Computed values

When tetrakis(dimethylamido)hafnium adsorbed on a full inhibitor layer of acetic acid (bound by AcOH → C2H3O2* + ½ H2; 6.7 per nm²) on clean (111) facet of Cu (1.48 nm² supercell) is calculated with optB88-vdW//r2SCAN+rVV10 (remark: not checked against measurements), the non-dissociative adsorption energy (negative if bound) is -0.75 eV. When (cyclopentadienyl)tris(dimethylamido)hafnium adsorbed on a full inhibitor layer of acetylacetone (enol) (bound by Hacac + NH2* → C5H7O2* + NH3; 3.4 per nm²), less one molecule per cell, on amorphous Si3N4 with 4.3 NH2 and 4.3 NH per nm² (1.16 nm² cell) is calculated with ωB97M-V//r2SCAN+rVV10 (remark: not checked against measurements; one patch of a glass that a learned potential made; the slab has a lower form), the non-dissociative adsorption energy (negative if bound) is -1.06 eV. When TiI4 adsorbed on methylated amorphous SiO2 (a model of SiOCH), with 2.8 Si-CH3 and 1.4 OH per nm² (1.45 nm² cell) is calculated with optB88-vdW//r2SCAN+rVV10 (remark: not checked against measurements; one patch of a glass that a learned potential made; the slab may have a lower form), the non-dissociative adsorption energy (negative if bound) is -0.79 eV. When (cyclopentadienyl)trimethoxohafnium adsorbed on a full inhibitor layer of bis(dimethylamino)dimethylsilane (bound by SiMe2(NMe2)2 → SiC6H17N2* + ½ H2; 1.9 per nm²) on clean (0001) facet of Ru (1.57 nm² supercell) is calculated with rev-vdW-DF2//r2SCAN+rVV10 (remark: not checked against measurements), the non-dissociative adsorption energy (negative if bound) is -0.61 eV. We ran optB88-vdW//r2SCAN+rVV10 on SiCl4 adsorbed on amorphous Al2O3 with 7.2 OH per nm² (1.11 nm² cell) (remark: not checked against measurements; includes a surface proton's move; one patch of a glass that a learned potential made; the slab has a lower form) and found that its non-dissociative adsorption energy (negative if bound) is -0.87 eV. When MoO2Cl2 adsorbed on a full inhibitor layer of diethyl sulfide (bound by Et2S → C2H5S* + C2H5*; 2.2 per nm²), less one molecule per cell, on bare TiN(100) slab (1.78 nm² supercell) is calculated with rev-vdW-DF2//r2SCAN+rVV10 (remark: not checked against measurements), the non-dissociative adsorption energy (negative if bound) is -3.87 eV. When MoO2Cl2 adsorbed on a full inhibitor layer of (dimethylamino)trimethylsilane (bound by SiMe3(NMe2) + H* → SiC3H9* + C2H7N; 3.4 per nm²), less one molecule per cell, on amorphous InGaZnO4 with 6.9 OH per nm² (1.16 nm² cell) is calculated with optB88-vdW//r2SCAN+rVV10 (remark: not checked against measurements; one patch of a glass that a learned potential made; the slab has a lower form), the non-dissociative adsorption energy (negative if bound) is -1.37 eV. When HfCl4 adsorbed on dimerized Si(100)-(2×1) slab bearing one OH per dimer along one side of the row and one H per dimer along the other (1.18 nm² supercell) is calculated with r2SCAN+rVV10 (remark: not checked against measurements), the non-dissociative adsorption energy (negative if bound) is -1.25 eV. When RuO4 adsorbed on clean (110) facet of W (1.13 nm² supercell) is calculated with rev-vdW-DF2//r2SCAN+rVV10 (remark: this method missed its lab check on desorption; a lower, reacted state exists), the non-dissociative adsorption energy (negative if bound) is -8.67 eV. When H2O adsorbed on a full inhibitor layer of bis(dimethylamino)dimethylsilane (bound by SiMe2(NMe2)2 → SiC6H17N2* + ½ H2; 2.0 per nm²) on bare Mo(110) (1.54 nm² cell) is calculated with rev-vdW-DF2//r2SCAN+rVV10 (remark: r2SCAN+rVV10 missed its lab check on layers' densities and losses; includes a rearrangement of the surface), the non-dissociative adsorption energy (negative if bound) is -0.22 eV. When MoO2Cl2 adsorbed on a full inhibitor layer of acetic acid (bound by AcOH + OH* → C2H3O2* + H2O; 3.4 per nm²), less one molecule per cell, on amorphous WO3 with 4.1 OH/nm² (model of the native oxide on W) (1.46 nm² supercell) is calculated with optB88-vdW//r2SCAN+rVV10 (remark: not checked against measurements; one patch of a glass that a learned potential made), the non-dissociative adsorption energy (negative if bound) is -0.84 eV. We ran rev-vdW-DF2//r2SCAN+rVV10 on H2O adsorbed on a full inhibitor layer of acetic acid (bound by AcOH + OH* → C2H3O2* + H2O; 4.5 per nm²) on hydroxylated monoclinic ZrO2(-111), with 4.5 bridging OH per nm² (1.33 nm² cell) (remark: r2SCAN+rVV10 missed its lab check on layers' densities and losses) and found that its non-dissociative adsorption energy (negative if bound) is -1.09 eV. When H2 adsorbed on a full inhibitor layer of butylphosphonic acid (bound by BuPO3H2 + OH* → PC4H10O3* + H2O; 4.7 per nm²) on a-Ta2O5 (4.7 OH/nm²) (1.27 nm² supercell) is calculated with ωB97M-V//r2SCAN+rVV10 (remark: r2SCAN+rVV10 missed its lab check on layers' densities and losses; one patch of a glass that a learned potential made; the reference surface relaxed to a lower form; the slab has a lower form), the non-dissociative adsorption energy (negative if bound) is -0.19 eV. We ran r2SCAN+rVV10 on tetrakis(ethylmethylamido)hafnium adsorbed on adsorbate-free amorphous HfO2 (1.19 nm² supercell) (remark: crowded by its periodic images; one patch of a glass that a learned potential made; the adsorbed molecule has a nearly broken bond) and found that its non-dissociative adsorption energy (negative if bound) is -3.70 eV.